compound	symmetry	case	method	result	lab value
ZrTe4	P21/m	-	optB86b-vdW	calculated band gap 0.17 eV	-
Y4As3	R-3m	-	phonons alone in r²SCAN, at 300 K	r2SCAN electron mean free path at 300 K, including any spin-orbit correction 10.4 nm; intrinsic (phonon-limited) resistivity ρ at 300 K 49.03 μΩ-cm	-
InSb	F-43m	temperature: 300, grain: 20	Boltzmann equation in PET-MAD, on a structure that the potential relaxed and DFT didn't	MLIP-BTE ⟨κ_lat⟩ at 300 K 16.45 W/mK; highest principal lattice thermal conductivity at 300 K from the Peierls–Boltzmann equation with a machine-learned force field 16.45 W/mK; Boltzmann-transport lattice thermal conductivity κl along the poorest-conducting direction at 300 K from a machine-learned force field 16.45 W/mK; ratio of largest to smallest principal lattice thermal conductivity at 300 K from the phonon Boltzmann equation with a machine-learnt potential 1.00; direction-averaged LTC in the isotopically pure limit at 300 K (MLP-based phonon BTE) 16.55 W/mK; MLIP-BTE average phonon linewidth normalized by frequency at 300 K 0.98 %	thermal conductivity 18 W/(m K) (zincblende, 298 K)
Cu2ZnSiTeSe3	Cm	-	r²SCAN+rVV10	calculated Kane energy EP of the lowest direct interband transition 1.28 eV	-
SrIrIn2	Cmcm	(1 1 2) surface plane	r²SCAN+rVV10	work function φ 3.63 eV	-
Ag3ZnIn	P21/m	-	DFT-r2SCAN	minimum over directions of the r2SCAN phonon-limited resistivity ρ at 300 K 5.68 μΩ-cm; resistivity anisotropy ρ_max/ρ_min (r2SCAN) 1.86; r2SCAN electron-phonon resistivity at 77 K in the Ziman approximation 1.58 μΩ-cm; phonon-limited TCR at 300 K 0.343 % per K; r2SCAN Drude scattering time τ at 300 K 11.7 fs; ħω_p (r²SCAN) 7.51 eV	-
ordered Hg0.2Cd0.8Te	I-4	-	DFT-r2SCAN	magnetic moment 0.00 Bohr magnetons per atom	-
LaAl2Si2	P-3m1	-	a learned potential, at 300 K with vibrations, on a structure that the potential relaxed and DFT didn't	volume at 300 K from a machine-learned potential including vibrational effects 21.65 Å3/atom	-
Ca5Si2N6	C2/m	(11-3) surface	DFT-r2SCAN	surface formation energy 1.17 J/m²	-
Ca3Ga2N4	C2/c	(1 0 1) surface plane	DFT-r2SCAN	ionization potential 3.31 eV	-
Sc4Zr3O12	P-1	-	DFT-r2SCAN	V/N 11.7 Å3/atom	-
Fe5B3	I4/mcm	-	DFT-r2SCAN	largest local moment 2.42 Bohr magnetons; spontaneous magnetization 1.88 T; magnitude of the spin polarisation of the Fermi-level density of states 21 %; magnetic energy difference ΔE = E_other − EFM (lowest-energy other order) 103 meV per magnetic atom	-
Zr2Si	I4/mcm	-	DFT-r2SCAN	formation energy per atom -0.83 eV atom⁻¹	formation enthalpy -50 kcal/mol (CuAl2 type, 298 K)
V2MnB2	P4/mbm	-	DFT-r2SCAN	magnetic moment 0.00 Bohr magnetons per atom	-
Ca2GeO4	Imma	temperature: 300	Boltzmann equation in PBEsol	average phonon thermal conductivity at 300 K from Boltzmann transport with the PBEsol functional 6.77 W/mK; smallest principal value of the PBEsol BTE lattice thermal conductivity tensor at 300 K 6.06 W/mK; ratio of highest to lowest directional lattice thermal conductivity at 300 K from the Boltzmann transport equation with PBEsol 1.35; phonon ⟨Γ/ω⟩ at 300 K (PBEsol, BTE) 1.72 %; interband tunnelling share of κ_lat at 300 K (Boltzmann equation, PBEsol functional) 9.43 %	Ca2GeO4 (cunyite, Pnma): thermal conductivity 0.03 W/(cm K), or 3 W/(m K) (298 K, Cr4+-doped laser crystal)
Cu2MgIn2S5	Cm	-	DFT-r2SCAN	bulk elastic modulus 70 GPa	-
GaCl2	Pnna	-	AMSET without the carriers' screening of phonons (r²SCAN's bands fitted to HSE06's, with spin-orbit coupling)	μh (AMSET, 600 K) 0.0 cm²/Vs; p-type PF_max (AMSET, 600 K) 0.4 μW/(cm K²); AMSET-predicted Seebeck coefficient α at nh = 10¹⁹ cm⁻³ and T = 600 K 541 μV/K; maximum p-type thermoelectric figure of merit at 600 K (assumed κL) 0.02; AMSET hole mobility along the second-best axis at 600 K 0.0 cm²/Vs; polar optical phonon scattering rate of holes in the pure crystal at 600 K 2553.4 per ps	-
B2 FeAl	-	non-spin-polarized	DFT-r2SCAN	magnetic moment 0.00 Bohr magnetons per atom	-
Zr4BN3	R-3m	spin-orbit: if heavy	phonons alone in r²SCAN, at 300 K	intrinsic (phonon-limited) resistivity ρ at 300 K 32.77 μΩ-cm; r2SCAN electron mean free path at 300 K, including any spin-orbit correction 5.2 nm	-
CaIrB	Cmce	-	DFT-r2SCAN	RMS Fermi velocity vF,rms 4.42 10⁵ m/s; a-axis plasma energy ħω_p 1.33 eV; plasma frequency ωp along b 3.28 eV; c-axis plasma frequency 3.64 eV	-
Ti4NbN4	I4/m	-	DFT-r2SCAN	width of the hyperbolic energy window 0.00 eV; C* 7; perceptual lightness L* 85; a* -3; color coordinate b* 6; lowest plasma energy Ep over electric-field directions 2.78 eV	-
LaPt2Si	Cmcm	-	DFT-r2SCAN	magnetic moment 0.00 Bohr magnetons per atom	-
CaMg3Zn	P21/m	(210) surface	DFT-r2SCAN	surface formation energy 0.74 J/m²	-
Mg2GeO4	Fd-3m	-	DFT-HSE06	calculated band gap 5.19 eV	Mg2GeO4 (spinel, Fd-3m): optical gap 5.1 eV (film, spectroscopic ellipsometry)